Computed values

At the HSE06 hybrid DFT level, NaBrF (I4/mmm, tetragonal) shows a computed band gap of 2.20 eV.
According to DFT-LDA, MnNaAs (P4/nmm, tetragonal) (remark: not the ground state) has a net magnetic moment μ of 0.56 Bohr magnetons per atom.
According to PET-OMAD-S (machine-learned potential), CuMo (Pm-3m, cubic) has a formation enthalpy of 0.49 eV per atom.
According to DFT (PBEsol), Mn2Ga2Si (P-3m1) (-1% biaxial strain in the (0001) plane) has a net magnetic moment μ of 0.69 Bohr magnetons per atom.